Calculated properties

## In<sub>2</sub>Ga<sub>2</sub>BAs<sub>5</sub> (I-4m2, tetragonal), substitutional P impurity at the As site (next to 4 Ga), 1 in 25
SCAN0 results
calculated largest energy gap near the Fermi level: 1.450 eV
calculated occupied-unoccupied gap: 1.450 eV